PBEsol gives Ni2B (C2/m) a wavenumber of the lowest-lying optical phonon at the Brillouin zone centre (negative if imaginary) of 191.1 cm^-1, an electron-phonon coupling constant λ of 0.176 and a mean free path le of conduction electrons at room temperature of 12.04 nm.
MS2 gives IrGaS (Pmn21) a cell volume per atom of 16.0 Å^3/atom.
HSE06 predicts that La2Rh3Pt (R-3m) has a cell volume per atom of 18.7 Å^3/atom.
PBEsol gives Zn3SnTe4 (I-42m) a calculated electronic band gap of 0.15 eV.
LDA gives GaAlAsSb (Pmm2) (-2.4% (001) biaxial strain) (remark: doubtful: the gap is so narrow that the bands may be crossed or inverted) a calculated electronic band gap of 0.10 eV.
PBEsol gives PbMgSSe (P-4m2) (with the lattice vectors of CdMgSSe) (remark: doubtful: the gap is so narrow that the bands may be crossed or inverted) a calculated smallest valence-to-conduction band gap at the same k-point of 0.018 eV.
HSE06 gives Tl2SrSnTe4 (I-42m) a wavenumber of the lowest-lying optical phonon at the Brillouin zone centre (negative if imaginary) of 22.69 cm^-1.
Experiment gives unstrained SnO2 (P42/mnm) a band gap of 3.5 eV (approximate). HSE06 predicts that rutile SnO2 (P42/mnm) (+3.6% biaxial strain in the (110) plane, other dimensions held) has a calculated electronic band gap of 1.91 eV.
PBEsol gives LaZn4In (Cmmm) a cell volume per atom of 18.9 Å^3/atom.
PBEsol gives CaRhAs (P-6m2) a cell volume per atom of 20.4 Å^3/atom.
r2SCAN+SOC predicts that Ta3Mo3Al2C4 (P-3m1) has an E_f of -0.37 eV atom⁻¹.
mBJ predicts that B2NP (P3m1) has a calculated electronic band gap of 1.53 eV.
HSE06 predicts that CuO (P42/mmc) has a DOS near EF (about ±0.2 eV) of 0.364 states/eV per atom and a Fermi-surface average of vF of 4.153 10⁵ m/s.
HSE06 gives ordered AlAs0.5Sb0.5 (P3m1) ((10-10) in-plane biaxial strain of -3.6%, no out-of-plane cell relaxation) a calculated smallest valence-to-conduction band gap at the same k-point of 0.880 eV.
HSE03 predicts that MgCdSeS (Pmm2) (-0.75% (001) biaxial strain) has a cell volume per atom of 20.3 Å^3/atom.
PET-OMat-S (machine-learned potential) gives NiCo4Pd (P2/m) a cell volume per atom of 11.7 Å^3/atom.
LAK predicts that ZrPd3Au2 (Cmmm) has a DOS near EF (about ±0.2 eV) of 0.325 states/eV per atom.
M06-SX predicts that half-Heusler CuMgBi has a calculated electronic band gap of 0.00 eV.
TM predicts that Ag2ZnBr4 (I-4) (remark: doubtful: it relaxed to a cell whose proportions differ from the given one's by over 8%) has a calculated electronic band gap of 2.00 eV.
PBEsol gives Sc3NiCu2 (Cmmm) a bulk elastic modulus of 105 GPa.
HSE06 gives SrCaTi2SnO8 (Cm) a calculated electronic band gap of 4.67 eV.
HSE06 gives Cs2AgCl (R3m) an E_f of -0.95 eV atom⁻¹.
r2SCAN predicts that MgCdHg3Se5 (R3m) has an E_f of -0.59 eV atom⁻¹.
TPSS predicts that Li2CdGeSe2Te2 (C2) has an E_f of -0.65 eV atom⁻¹.
LDA predicts that YBC (P-6m2) has a calculated electronic band gap of 0.00 eV.
r2SCAN predicts that Be2Si2P3As (C2) (remark: without LO-TO splitting) has a maximum zone-center phonon frequency (no LO-TO splitting) of 586 cm^-1.
PBEsol predicts that Ba2AlBiO6 (Fm-3m) has a Voigt–Reuss–Hill shear modulus of 91.61 GPa, a Young's modulus E in the Hill approximation of 225.8 GPa, a Poisson's ratio νH in the Hill approximation of 0.233, a polycrystalline P-wave velocity of 5.897 km s⁻¹, a shear sound speed (polycrystalline) of 3.481 km s⁻¹ and a Debye temperature derived from elastic moduli of 484.4 K.
rVV10 predicts that TaMoSSe3 (P3m1) has a cell volume per atom of 21.4 Å^3/atom.
MACE-MPA-0 (machine-learned potential) gives Mg6NiPtPd4 (I4/mmm) (-0.8% [001] uniaxial strain) (remark: doubtful: it relaxed to a cell whose proportions differ from the given one's by over 8%) a cell volume per atom of 15.7 Å^3/atom.
PBEsol predicts that Hg6S5Se (C222) has a wavenumber of the lowest-lying optical phonon at the Brillouin zone centre (negative if imaginary) of 21.60 cm^-1, a mean κ_lat (T = 300 K) of 1.018 W/m·K and a mean κ_lat of the monoisotopic crystal at room temperature of 1.020 W/m·K.
HSE06 predicts that Si7C (Pmm2) (-2.4% uniaxial strain along [010]) has a cell volume per atom of 16.9 Å^3/atom.
rVV10 predicts that Cd2Hg2ZnS5 (I-4m2) has a calculated smallest valence-to-conduction band gap at the same k-point of 0.299 eV.